DFT results

Within DFT-LDA, NiAg (space group No. 187) (remark: doubtful) is found to have a magnetic moment per atom of 0.16 Bohr magnetons per atom.

Within DFT-LDA, a neutral vacant sulfur site (site 3 of 3) in Zn₂SSe (space group No. 156) (36-atom simulation cell) is found to have a calculated widest band gap in the vicinity of the Fermi level of 1.399 eV and a calculated energy separation between the highest filled and lowest empty states of 1.399 eV.